Simulation summary

crystal & symmetry & method & volume [Å³ per atom] \\
\hline
Ca16PN8F7 & P-1 & HSE06 & 16.2 \\
SrCa2O3 & P-3m1 & r²SCAN+rVV10 & 14.7 \\